First-principles data

Task: estimate the DFT-PBE result for Ta5Nb in P2/m.
Answer: average DOS within approximately ±0.2 eV of the Fermi level 1.302 states/eV per atom

Q: What does DFT-r2SCAN give for the Mo2CoS4(001) surface in C2/m (film thickness 10.8 Å)?
A: The average DOS within approximately ±0.2 eV of the Fermi level is 0.717 states/eV per atom.

Task: estimate the DFT-PBEsol result for the HfWC(11-20) surface in P3m1 (film thickness 6.2 Å).
Answer: average DOS within approximately ±0.2 eV of the Fermi level 0.685 states/eV per atom

Task: estimate the r2SCAN+rVV10 result for a 2D slab of ZrMoS4 in Pmma (2-layer stack).
Answer: average DOS within approximately ±0.2 eV of the Fermi level 0.493 states/eV per atom